At the DFT (r2SCAN) level, ordered Hf0.5Ti0.5Si2 (Amm2) shows a formation enthalpy of -0.55 eV per atom.

At the MACE-MPA-0 (machine-learned potential) level, HfSn2S5Se (Cm) (remark: doubtful: it includes the strain energy of another functional's geometry) shows a formation enthalpy of -0.74 eV per atom.